Crystal	Space group	System	Functional	Remark	Result
NiSi2	Fm-3m	fluorite-type structure, in tension along [110], other stresses relaxed	RPBE	the same calculation in r2SCAN missed its lab check; in r2SCAN an instability sets in before the peak	ideal tensile strength (first maximum of the true stress) 18.4 GPa
ZnInGaO4	R3m	As on O's site, ordered model, (1 Ga + 3 Zn)-coordinated O site, charge -1, no free-carrier scattering, 1e20 defects/cm³, averaged over directions	PBEsol (partly with r2SCAN force constants) + T-matrix and Boltzmann transport	the same calculation in r2SCAN missed its lab check on dopants that give free carriers; the change in the bonds probably reaches beyond the atoms calculated; the real, disordered material conducts heat much less well	lattice thermal conductivity at 300 K with defect scattering from the mass difference only 21.2 W/m·K
(111) face of bare iridium	-	ordered monolayer of the alkyne C20H38 (R-C≡CH → RCC* + ½ H2, R = octadecyl), 5.24 molecules/nm², 1 per cell	rev-vdW-DF2	not checked against measurements	work function of the bare surface 5.79 eV
SiMe3(NHSiMe3) adsorbed on hydroxylated monoclinic HfO2(001), with 7.6 bridging OH per nm²	-	molecularly adsorbed at 0.95 per nm²	r2SCAN+rVV10	not checked against measurements	E_ad (negative values indicate attraction to the surface) -1.03 eV
substitutional Cu (for Al) at the Al3Sc(111)/Si-terminated cubic SiC(111) (3C) coincidence interface	-	1 solute per 1.16 nm², 4:13 surface unit cell match, twist angle 13.9°, SiC strain 4.1% and 4.1%	r2SCAN meta-GGA	this method missed its lab check; an idealized interface, with no sites tried inside the SiC; the conductor would break within itself first	ΔW_sep per solute atom (Rice-Wang), solute on the Al3Sc fracture surface, negative for embrittlement 0.50 eV; shift in the work of separation per unit interface area due to segregation, for cleavage leaving the solute on Al3Sc 0.07 J m⁻²
layered hexagonal (held flat) AlN with Sr on 12.5% of the cation sites and Ge on 12.5% of the cation sites	-	stress-free, one quasi-random Al36Sr6Ge6N48 cell	DFT-LDA	not checked against measurements	energy relative to the wurtzite-type (B4) structure 292.1 meV per formula unit
4H-SiC	No. 186	substitutional La impurity at the Si site (LaSi), 4H, Si(k) site, neutral charge state, 1 unpaired electron, defect concentration 1 × 10²⁰ cm⁻³	PBEsol (partly with r2SCAN force constants) + T-matrix and Boltzmann transport	the same calculation in r2SCAN missed its lab check; leaves out scattering by the defect's spin or reorientation; from a small supercell, whose images affect the defect strongly; the force constants are rough; sensitive to a small gap between the defect's levels	mean defect-induced phonon scattering rate at 2 THz 230 ns⁻¹; mean defect-induced phonon scattering rate at 3 THz 430 ns⁻¹; mean defect-induced phonon scattering rate at 4 THz 63 ns⁻¹; mean defect-induced phonon scattering rate at 6 THz 57 ns⁻¹; mean defect-induced phonon scattering rate at 8 THz 98 ns⁻¹; mean defect-induced phonon scattering rate at 12 THz 98 ns⁻¹
ZnO (hexagonal, P63mc) with 6.25% Mo occupancy on the Zn site (2.6×10²¹ cm⁻³)	-	periodic neutral doping, host r2SCAN lattice, single mirror plane at the site, without spin-orbit coupling	HSE06 on r2SCAN geometries	this method missed its lab check; another form is close in energy, and other methods may prefer it	conductivity effective mass along c (pristine host, rigid-band model, same electron density) 0.538 m_e; m*_opt ⊥ c (undoped host, rigid bands, same n) 0.557 m_e
gas-phase oxidative-addition pathway from Ir(CH2CHCH2)(CO)3 + N2H4 to Ir(CH2CHCH2)(NH2)2(CO)3	-	-	r2SCAN-D4//ωB97X-D3(BJ)	the same calculation in ωB97M-V missed its lab check on transition metals' reaction enthalpies	Δ_rH(298 K) -37.3 kJ mol⁻¹
Si(100)-(2×1), with one F on each dimer atom	-	etch step (*Si)2(*SiF)Si• + SF4(g) → (*Si)2(*SiF)SiF + SF3(g) (the dangling bond taking F from SF4), 1.18 nm² cell	HSE06-D3(BJ)//r2SCAN+rVV10 with a CCSD(T) cluster correction	not checked against measurements	reactant adsorption energy (negative if bound) -0.05 eV; adsorbed product complex energy with respect to the isolated reactants -1.73 eV
In-Zn-O in the amorphous phase (In:Zn at. ratio 5:1)	-	O atom (bonded to 3 In and 1 Zn; 2.71 Å from the defect) at an O vacancy with one H 3.7 Å away (charge -1; as H on metal; the missing O was bonded to 3 In; the metals nearest to the vacant site are In at 1.9 Å, In at 2.0 Å, In at 2.4 Å, In at 2.7 Å and Zn at 4.0 Å)	r2SCAN meta-GGA	such values missed their lab check; a learned potential made the glass; the structure isn't a minimum in HSE06; it may ionize in a larger cell; metals trap two of the electrons, and in HSE06 such forms are almost never as stable as charge +1	NQCC C_Q for ¹⁷O 3.75 MHz; quadrupolar asymmetry 0.54
stepped Mo(321) with one Mo atom at a depth of 0.7 Å replaced by Pd	-	-	RPBE on rescaled rev-vdW-DF2 geometries	the same calculation in rev-vdW-DF2 missed its lab check on pure metals	substitutional energy of Pd at the Mo site (μ_Pd and μ_Mo from the pure solids) -0.21 eV; segregation energy ΔE_seg referenced to a like site 4.0 Å beneath the surface (negative values favour this site) -1.05 eV
hydroxylated wurtzite ZnO(0001), with 5.6 bridging OH per nm²	-	surface O atom (bonded to 2 H and Zn; donating an H bond to F, donating an H bond to O; 0.6 Å above the adsorbate-free surface's top heavy atom) beside reacted ClF3 (split into ClF2 (on O and Zn) and F (on Zn)), coverage 0.92 per nm²	PBEsol ΔSCF on r2SCAN+rVV10 geometries	its lab check passed, but had no case like this; the slab has an unscreened polarization field; the slab's own field lowers the top's lines by roughly 0.2 eV against the substrate's; other products may be lower	O 1s binding energy (referenced to the vacuum level of the adsorbate-free surface, calibrated to one measured line) 536.23 eV; ΔE_B(O 1s) relative to the substrate line 2.70 eV
bare W(110)	-	surface W atom (bonded to 10 W, and to 2 Si of the adsorbate; 0.1 Å above the adsorbate-free surface's top heavy atom) beside intact adsorbed Si2H6, coverage 0.88 per nm²	r2SCAN on r2SCAN+rVV10 geometries	partly dissociated, with a bond stretched by over 18%; at best metastable, as a reacted form is lower	ground-state Bader charge of W 0.11 e; Bader charge of W with the core hole (hole charge included) -0.57 e
bilayer of H-WSTe (S-W-Te from the bottom) in AbA BcB stacking	-	stacking listed bottom to top, anions in uppercase	rev-vdW-DF2 with spin-orbit coupling	not checked against measurements; rough, as the gap is nearly or fully closed	VBM relative to the vacuum level above (at 0.03 of the way from Γ to K) -3.362 eV; wavefunction weight on layer 1 from the bottom at the valence band edge E_v 96 %; wavefunction weight on layer 2 from the bottom at the valence band edge E_v 4 %; energy of the conduction band bottom at 0.56 of the Γ-to-K line with the top-side vacuum level set to zero -3.327 eV; layer-resolved CBM weight (layer 1, numbered bottom to top) 4 %; layer-resolved CBM weight (layer 2, numbered bottom to top) 96 %
the reaction Pt(CH3)2(CO)2(g) + 5/2 O2(g) → Pt(s) + 2 CO2(g) + 2 CO(g) + 2 H2(g) + H2O(g)	-	-	rev-vdW-DF2	this method missed its lab check, putting depositions too far uphill	reaction energy from total electronic energies -8.94 eV; ΔG_rxn (200 °C, each gas at 1 bar) -11.20 eV; ΔG_rxn (300 °C, each gas at 1 bar) -11.60 eV; ΔG_rxn (400 °C, each gas at 1 bar) -11.99 eV
m-Hf0.5Zr0.5O2 (001) slab in vacuum (P21/c, 6 cation layers)	-	Hf and Zr in alternate planes, 2×1 cell, bare, doped with 1 N for O and 1 F for O per 53 Å² cell, dopants in the second cation layer at the face with the lower vacuum level before doping	PBEsol on r2SCAN+rVV10 geometries	the same calculation in r2SCAN+rVV10 missed its lab check	energy change on dopant segregation from the middle of the slab (negative if energetically preferred) -0.002 eV per N
reactant complex of the gas-phase reaction Ru(C2H5)Cp(CO)2 + Si(OH)2(OSiH3)2 → Ru(OSi(OH)(OSiH3)2)Cp(CO)2 + C2H6	-	singlet; second reactant: a molecular model of a geminal silanol; surface modeled: silica	ωB97X-D3(BJ)	-	S − ΣS(free reactants) at 298 K, 1 bar -196.0 J/(mol K); Hirshfeld charge of the first reactant fragment 0.09 e
free-standing Hf0.5Zr0.5O2 slab (parent phase: tetragonal P42/nmc, orientation: (101), cation layers: 6)	-	indexed on a 3.6 × 3.6 × 5.2 Å cell, Hf and Zr in alternate planes, bare, doped with 1 Ce for Hf per 45 Å² cell, dopants in the outermost cation layer	one-shot HSE06 on r2SCAN+rVV10 orbitals and geometries	the same calculation in r2SCAN+rVV10 missed its lab check	Ce segregation energy relative to the film center, negative when favorable -1.011 eV per Ce
the reaction SiICH3* → SiCH3* + I* on Si-terminated C49-TiSi2(021) (axes a < c < b)	-	-	optB88-vdW//rev-vdW-DF2	the same calculation in rev-vdW-DF2 missed its lab check; only an estimate, as no saddle converged	reaction barrier measured from the adsorbed reactant 0.19 eV
CH3O on Ru(0001) with 2.9 preadsorbed PF3 per nm²	-	simulation cell of 1.02 nm² in the surface plane	optB88-vdW//rev-vdW-DF2	the same calculation in rev-vdW-DF2 missed its lab check on clean surfaces	E_form (ref. CH4(g), H2O(g), H2(g)) 0.20 eV; E_ads − E_ads(clean surface), positive if weaker -0.07 eV
reaction of HF with Sn(OH)(OSnOH) in water to give SnF(OH) and Sn(OH)2	-	in pure water, 1 M undissociated molecules, continuum solvation only	DLPNO-CCSD(T)/CBS//B3LYP-D4 plus ωB97M-V/SMD solvation	checked against only a few measurements; the continuum hydrates HF too weakly	free-energy change ΔG from reactants to products at 25 °C -45.9 kJ mol⁻¹
β-Si3N4(0001) with 6.0 NH2 and 6.0 NH per nm²	-	band of the symmetric N-H stretch of weakly hydrogen-bonded NH2 bonded to Si (3 modes per cell) at the reacting site before the step N-H* + Mo(NtBu)2(NMe2)2 → N-Mo(NtBu)2(NMe2)* + HNMe2, 1.5 nm² cell	r2SCAN+rVV10	such values missed their lab check in r2SCAN+rVV10; rough for a hydrogen-bonded group	0→1 transition wavenumber (Morse oscillator estimate) 3339 cm⁻¹
clean (110)-oriented In0.5Ga0.5As surface	-	C atom (bonded to O and 2 C) of intact adsorbed hexafluoroacetylacetone (enol), coverage 0.69 × 10¹⁴ cm⁻²	PBEsol ΔSCF on r2SCAN+rVV10 geometries	its lab check passed, but had no case like this; the alloy is an ordered stand-in; less sure, as electrons probably drifted into a level that the hole pulls down	C 1s binding energy (referenced to the vacuum level of the adsorbate-free surface, calibrated to one measured line) 290.94 eV